Computed values

Calculations on La3RuAl in P-1 with r2SCAN meta-GGA yield an ωp of 2.06 eV, a root mean square (RMS) electron velocity on the Fermi surface of 2.90 ×10⁵ m/s, a product of resistivity and mean free path of 37.0 ×10⁻¹⁶ Ω m², a lowest plasma frequency ωp of 1.74 eV, a largest principal plasma frequency of 2.38 eV and a product of bulk resistivity and mean free path (ρ0λ) along the optimal axis of 28.6 ×10⁻¹⁶ Ω m².
Calculations on Ba2Ir2ZnSn3 in Cm with r2SCAN meta-GGA yield an ωp of 2.95 eV, a root mean square (RMS) electron velocity on the Fermi surface of 4.53 ×10⁵ m/s, a product of resistivity and mean free path of 27.0 ×10⁻¹⁶ Ω m², a lowest plasma frequency ωp of 2.01 eV, a largest principal plasma frequency of 3.75 eV and a product of bulk resistivity and mean free path (ρ0λ) along the optimal axis of 17.6 ×10⁻¹⁶ Ω m².
Calculations on orthorhombic La4AsTe3 in Cmmm, orthorhombic with r²SCAN+rVV10 yield an ωp of 3.12 eV, a root mean square (RMS) electron velocity on the Fermi surface of 4.87 ×10⁵ m/s, a product of resistivity and mean free path of 26.2 ×10⁻¹⁶ Ω m², a lowest plasma frequency ωp of 3.02 eV, a largest principal plasma frequency of 3.18 eV and a product of bulk resistivity and mean free path (ρ0λ) along the optimal axis of 25.3 ×10⁻¹⁶ Ω m².
Calculations on rhombohedral LaFe in R-3m, rhombohedral with r²SCAN+rVV10 yield an ωp of 2.13 eV, a root mean square (RMS) electron velocity on the Fermi surface of 2.22 ×10⁵ m/s, a product of resistivity and mean free path of 26.3 ×10⁻¹⁶ Ω m², a lowest plasma frequency ωp of 1.65 eV, a largest principal plasma frequency of 2.33 eV and a product of bulk resistivity and mean free path (ρ0λ) along the optimal axis of 22.5 ×10⁻¹⁶ Ω m².
With r2SCAN meta-GGA, we obtain for orthorhombic Sc6Co5Ru in Immm, orthorhombic an ωp of 2.61 eV, a root mean square (RMS) electron velocity on the Fermi surface of 4.04 ×10⁵ m/s, a product of resistivity and mean free path of 30.5 ×10⁻¹⁶ Ω m², a lowest plasma frequency ωp of 2.11 eV, a largest principal plasma frequency of 3.00 eV and a product of bulk resistivity and mean free path (ρ0λ) along the optimal axis of 23.4 ×10⁻¹⁶ Ω m².
With r2SCAN meta-GGA, we obtain for cubic ScAgZnIn in F-43m, cubic an ωp of 5.43 eV, a root mean square (RMS) electron velocity on the Fermi surface of 8.18 ×10⁵ m/s and a product of resistivity and mean free path of 13.8 ×10⁻¹⁶ Ω m².
With r2SCAN meta-GGA, we obtain for monoclinic Li4Cu3O6 in Cm, monoclinic an ωp of 0.71 eV, a root mean square (RMS) electron velocity on the Fermi surface of 1.06 ×10⁵ m/s, a product of resistivity and mean free path of 113 ×10⁻¹⁶ Ω m², a lowest plasma frequency ωp of 0.20 eV, a largest principal plasma frequency of 0.87 eV and a product of bulk resistivity and mean free path (ρ0λ) along the optimal axis of 70.6 ×10⁻¹⁶ Ω m².
Calculations on tetragonal Y3ScIn4 in P4/mmm, tetragonal with r2SCAN meta-GGA yield an ωp of 3.33 eV, a root mean square (RMS) electron velocity on the Fermi surface of 4.69 ×10⁵ m/s, a product of resistivity and mean free path of 25.1 ×10⁻¹⁶ Ω m², a lowest plasma frequency ωp of 2.66 eV, a largest principal plasma frequency of 3.62 eV and a product of bulk resistivity and mean free path (ρ0λ) along the optimal axis of 22.0 ×10⁻¹⁶ Ω m².